First-principles data

cell of 16 MgO formula units in the NaCl structure with 1 Be substituting for Mg, (111) film at -1% biaxial strain, space group Cm, pseudocubic axes a ≤ b ≤ c; LDA (remark: the same calculation in PBEsol on the r2SCAN+rVV10 structure missed its lab check); ε$_{∞}$,aa 3.12; high-frequency dielectric constant along b 3.12; cc component of the high-frequency dielectric tensor ε$_{∞}$ 3.13
aqueous [La(NO3)(H2O)7]²⁺, square antiprismatic, singlet, ligand bound by 1 O; ligand, in any protonation state: nitrate; B3LYP-D4/C-PCM with no outer waters; length of the lanthanum–oxygen bond to the ligand 2.653 Å; d$_{min}$(La–OH2) 2.618 Å; largest La–O$_{w}$ bond distance 2.639 Å
H⁻ formation from gas-phase TiH by electron attachment with loss of atomic Ti; CCSD(T)//ωB97X-D3(BJ) (remark: not checked against measurements; a ground state's spin is unsure); E$_{th}$ (thermochemical, 0 K) 1.38 eV
α-Al$_{2}$O$_{3}$ (#167), vacancy-Si pair ($\mathrm{V_{Al}}$–$\mathrm{Si_{Al}}$), charge +1, spin 3/2, about C3 symmetry, nucleus: O with 3 Al at 1.87 to 1.94 Å, with the most spin, mean of 3 alike; HSE06 (remark: the ground state is unsure); oxygen-17 hyperfine interaction tensor eigenvalue closest to zero 24.6 MHz; principal component of A(¹⁷O) with the second-largest magnitude 24.8 MHz; principal component of A(¹⁷O) with the largest absolute value -97.4 MHz; core contribution to the ¹⁷O Fermi contact term 34.0 MHz
gaseous methylgallium (GaMe), C atom (bonded to 3 H and Ga), isolated molecule; PBEsol ΔSCF on r2SCAN+rVV10 geometries (remark: its lab check passed, but lacked some of these elements); C 1s core ionization energy (vacuum-level reference, calibrated using one measured peak) 289.39 eV; C 1s binding energy shift relative to C bonded to 4 H in gas-phase CH$_{4}$ -1.45 eV
gas-phase reaction cyclo[CH2CHCHCH2CHCHCHCH] → cyclo[CHCHCHCHCHCHCHCH] + H2; RPBE//PBE0-D3(BJ) (remark: the same calculation in ωB97M-V missed its lab check on main-group barriers); one-step enthalpy of activation, 298 K 248.6 kJ/mol
Mo(C$_{6}$H$_{6}$)(CO)$_{3}$ adsorbed on the Mo(110) surface precovered with 11.4 × 10^14 O atoms/cm², 1.75 nm² cell; rev-vdW-DF2 (remark: the layer rearranges into a higher form than its reference, and a lower one may exist; the layer has a lower arrangement that the search missed); Bader net charge Q$_{ads}$ -1.69 e; change in surface work function after adsorption -1.28 eV; largest harmonic frequency of the adsorbed species 3120 cm^-1
the aqueous conversion of [Ni(C2H5O7P2)(H2O)4]⁻ (octahedral, triplet, ligand bound by 2 phosphoryl O, protonated at alcohol O and phosphoryl O) to [Ni(C2H5O7P2)(H2O)3]⁻ (octahedral, triplet, ligand bound by 3 phosphoryl O, protonated at alcohol O and phosphoryl O), balanced by liquid water; ligand, in any protonation state: 1-hydroxyethane-1,1-diphosphonate; PBE0-D3(BJ)/SMD//B3LYP-D4 with no outer waters (remark: not checked against measurements); standard Gibbs free energy change at 25 °C 5.9 kJ/mol
P42/nmc-phase Hf$_{0.5}$Zr$_{0.5}$O$_{2}$ whose cation sites are 12.5% Y and whose O sites are 3.12% vacant, the vacancies compensating the dopant, clamped to the polar phase's (111) plane at 0% biaxial strain, in its own lowest orientation, one quasi-random Hf14Zr14Y4O62 cell; PBEsol (remark: not checked against measurements; the tetragonal cell is distorted, and is tetragonal only on average); shortest axis of the pseudocubic unit cell 5.114 Å; intermediate pseudocubic lattice parameter 5.122 Å; longest pseudocubic lattice constant 5.146 Å
asymmetric 22.6° grain boundary (13 -11 3)/(7 13 -9) (Σ13) in fcc Rh; r²SCAN (remark: not checked against measurements); GB energy 1.33 J/m2
reaction H2* → 2 H* on Al-terminated γ-TiAl(110); r2SCAN+rVV10//rev-vdW-DF2 (remark: the same calculation in rev-vdW-DF2 missed its lab check; a lower path, on which other bonds change too, may exist; the slab's lower magnetic state isn't used); intrinsic activation energy of the surface step, from the adsorbed reactant 0.87 eV; saddle-point energy with respect to the gaseous reactant 0.83 eV
monoclinic ZrO2 (P21/c), vacancy of Zr, net spin 0 μB at charge -2 and 1 μB at charge -3, in a metastable form at charge -2; r²SCAN (remark: one charge is never the lowest (negative U); one vibration describes it poorly; the host also self-traps holes; from an extrapolated curve; such barriers missed their lab check, and real ones can be far lower); classical thermal barrier for hole capture from the 1D configuration-coordinate model, starting charge state -3 0.37 eV; E$_{b}$ (Marcus), hole capture, q = -3 0.47 eV
pre-reaction complex for the gas-phase abstraction reaction AlH(CH$_{3}$)$_{2}$ + CH$_{3}$ → Al(CH$_{3}$)$_{2}$ + CH$_{4}$, doublet; PW6B95-D3(BJ)//ωB97X-D3(BJ) (remark: not checked against measurements); enthalpy relative to the separated reactants at 298 K -29.2 kJ/mol
bond-cleaving attack of HF, accompanied by AcOH, on the Si–N bond of the Si3N4 cluster model SiF$_{3}$-NHSiH$_{3}$ in water, 3 further explicit waters, etchant at 1 mol/L, its parts already together, associative path; ωB97M-V/C-PCM//B3LYP-D4 (remark: this method missed its lab check; the change with temperature is unreliable; ωB97M-V's Si-N barriers are far below those from measured etch rates); log10(k$_{Eyring}$/s⁻¹) per bond at 80 °C with 1 mol/L pre-associated etchant 4.3
Si impurity in the coherent twin boundary (Σ3 [1$\bar{1}$0](111) symmetric tilt) of FCC Ir, substituting for Ir, 1.3 solute atoms per nm²; r²SCAN; nearest-neighbour Si–Ir spacing (minimum) 2.68 Å; silicon solute charge by Bader partitioning 1.03 e; Δδ$_{n}$ (normal expansion, relative to clean GB) -0.01 Å
vacancy-compensated La-doped HfO$_{2}$ (monoclinic, P21/c) with 12.5% La on cation sites and 3.12% vacancies on O sites, stress-free, one quasi-random Hf28La4O62 cell; PBEsol; ⟨ε^S⟩, static relative permittivity 19.4; lowest principal clamped static permittivity ε^S 16.8; intermediate principal low-frequency dielectric constant at constant strain, ionic plus electronic 19.9; maximum principal value of the clamped static dielectric tensor (constant strain) 21.6
Au (#225), Ru substitutional; RPBE + defect scattering theory (remark: it's magnetic in only some functionals); specific residual resistivity (dilute limit) 8.60 μΩ cm per at.%
sinoite (Si$_{2}$N$_{2}$O), vacancy-F pair ($\mathrm{V_{N}}$–$\mathrm{F_{O}}$), charge -1, spin 1/2, about C1 symmetry, nucleus: N with 3 Si at 1.69 to 1.82 Å, 1.82 Å from the atom with the most spin; DD-PBE0 on HSE06 geometries; ¹⁴N isotropic hyperfine coupling constant 28.6 MHz; nitrogen-14 anisotropic hyperfine parameter (A∥ − a)/2 2.12 MHz; ¹⁴N quadrupole coupling constant e²qQ/h -2.04 MHz; site spin magnetisation (Voronoi-cell integration) 0.053 electrons
a-InGaZnO$_{4}$ containing one V_O (cooling rate = 3 K/ps), 168-atom sample no. 6; HISS + transition-state theory with r2SCAN prefactors (remark: a learned potential made the glass; not checked against measurements); E$_{a}$ of defect diffusion in charge state +2, 100–400 °C 1.66 eV; log D$_{0}$ (base 10, D$_{0}$ in cm²/s) from the Arrhenius relation D = D$_{0}$ exp(-E$_{a}$/kT), q = +2, 100 to 400 °C -1.6
vacancy-compensated Sc-doped Hf$_{0.5}$Zr$_{0.5}$O$_{2}$ (monoclinic, P21/c) with 6.25% Sc on cation sites and 1.56% vacancies on O sites, clamped to the polar phase's (001) plane at +3% biaxial strain, in its own lowest orientation, one quasi-random Hf15Zr15Sc2O63 cell; r²SCAN (remark: not checked against measurements); film energy relative to the polar orthorhombic phase (Pca2_1) film -117.0 meV per formula unit
CoCp2 adsorbed on Si(100)-(2×1), with one Cl on each dimer atom, coverage 0.85 per nm², intact; rev-vdW-DF2//r2SCAN+rVV10 (remark: not checked against measurements; the gap nearly closes, so it's sensitive to the cell and method); adsorption energy (negative if bound) -0.95 eV
HfAl$_{2}$O$_{5}$ with an amorphous structure, one H2O molecule, at one cell's lowest site, centred 1.98 Å from the nearest atom of the undisturbed glass, closest contact H to O 1.50 Å; r2SCAN on r2SCAN+rVV10 geometries (remark: not checked against measurements; a learned potential made the glass; for the intact gas, which may also react with the glass); incorporation energy E$_{inc}$ (free-gas reference, negative means bound) -0.77 eV
gaseous W(CO)5(PEt3); PBE0-D3(BJ); permanent dipole moment 6.25 D; HOMO level -6.32 eV; calculated ΔE$_{HOMO}$-LUMO 4.96 eV; ZPE 639.2 kJ/mol; S°(298 K) 662 J/(mol K); calculated harmonic wavenumber of the strongest IR absorption band 2042 cm^-1
gas-phase dissociation Ge(OH)(acac) → Ge(OH) + acac, acac: acetylacetonato; PBE0-D3(BJ)//ωB97X-D3(BJ) (remark: not checked against measurements); bond cleavage energy at 0 K 4.00 eV
HCl-induced splitting of In(OH)$_{2}$(H$_{2}$O)-AsH$_{2}$ (InAs model cluster) at its In–As bond under aqueous conditions, 3 further explicit waters, etchant at 1 mol/L, its parts already together, a path on which the metal first binds the new group; r2SCAN-D4/SMD//B3LYP-D4 (remark: this method missed its lab check; the metal has fewer neighbors than in many solids, so may react far more easily than its film; the metal may hold too few waters; ωB97M-V's barriers on metals are below measured ones); Δ‡G at 25 °C (greatest increase from the reactants or any preceding local minimum) 89.6 kJ/mol; log10(k$_{Eyring}$/s⁻¹) per bond at 25 °C with 1 mol/L pre-associated etchant -2.9
the intermediate in the aqueous cleavage of the In-N bond of In(OH)F(H2O)-NHIn(OH)2(H2O) (a cluster model of InN) by HF with H3O⁺, 3 further explicit waters, etchant at 1 mol/L, its parts already together, a path on which the metal first binds the new group; at this point: with the bond whole and a new group other than water on the metal; ωB97M-V/SMD//B3LYP-D4; In–N(leaving group) Wiberg bond index 0.45; partial charge on the central In from IAO population analysis 1.62 e; partial charge on the leaving nitrogen from intrinsic atomic orbital analysis -1.00 e
amorphous SiO$_{2}$ with 4.1 OH per 100 Å² of surface, reaction O-[C4H12NSi]* + MoOCl4 → O-MoCl4(O[C4H12NSi])* at a full inhibitor layer of bis(dimethylamino)dimethylsilane (bound by SiMe2(NMe2)2 + H* → SiC4H12N* + C2H7N; 2.1 per nm²), 1.45 nm² cell; r2SCAN+rVV10 (remark: one patch of a glass that a learned potential made; the slab has a lower form); shorter of the two reacting Si-O distances at the TS 1.69 Å; transition-state Si-O distance of the reacting pairs, longer of the two 2.10 Å; reacting Mo–O bond distance at the saddle point 2.44 Å
dissociative ionization of gas-phase MoCl$_{2}$I by electron impact to give MoCl$_{2}$⁺ + I + 2e⁻; B2GP-PLYP-D3(BJ)//ωB97X-D3(BJ) (remark: not checked against measurements); E$_{th}$ (thermochemical, 0 K) 11.33 eV
glassy Ga$_{2}$O$_{3}$, O atom (bonded to 3 Ga; 3.39 Å from the defect) at an O vacancy holding one H (charge -1; as H on metal; the missing O was bonded to 4 Ga; nearest metals Ga at 1.2 Å, Ga at 1.5 Å, Ga at 3.2 Å, Ga at 3.4 Å and Ga at 3.4 Å); r²SCAN (remark: not checked against measurements; a learned potential made the glass; metals trap two of the electrons, and in HSE06 such forms are almost never as stable as charge +1; without the cell's charged background, about 0.2 eV higher per unit of positive charge; with the core hole its sign may differ); O 1s binding energy shift in the initial-state approximation, relative to the O mean in the pristine film 0.26 eV; O 1s binding energy shift without final-state effects, relative to the same atom in the absence of the defect -0.04 eV
amorphous Ta2O5 with 4.7 OH per nm², reaction [C4H9O3P]H* + MoO2Cl2 → [C4H9O3P]MoO2Cl* + HCl at a full inhibitor layer of butylphosphonic acid (bound by BuPO3H2 + OH* → PC4H10O3* + H2O; 4.7 per nm²), 1.27 nm² cell, gas at 10 Pa; transition-state theory on ωB97M-V//r2SCAN+rVV10 (remark: not checked against measurements; one patch of a glass that a learned potential made; the slab has a lower form; with estimated vibrations); Arrhenius activation energy of the surface reaction starting from the adsorbed state at 400 °C 0.75 eV; log10 of the surface reaction rate constant relative to the adsorbed state, k in s⁻¹, T = 400 °C 6.9; log10 of the backward rate constant (s⁻¹) at 400 °C 12.4; decadic logarithm of the reaction probability per incident molecule at 400 °C -6.5
an adatom of N on free-standing monolayer InSe; r2SCAN+rVV10; lowest-energy charge state for a mid-gap Fermi level 0.00 e
intermetallic NaTl (#194), r2SCAN structure; LAK + Boltzmann transport with a constant mean free path (remark: the same calculation in r2SCAN missed its lab check; so anisotropic that a polycrystal's value can lie far from the mean); normal Hall coefficient at 295 K (low field along a, negative for n-type conduction) -94.9 ×10⁻¹⁰ m³/C; ordinary Hall resistivity per unit field ρ$_{H}$/B at 295 K for weak B along c (negative for electron-like conduction) -18.6 ×10⁻¹⁰ m³/C; directional mean of the ordinary Hall coefficient for ω$_{cτ}$ ≪ 1 at 295 K (R$_{H}$ < 0 for electrons) -69.4 ×10⁻¹⁰ m³/C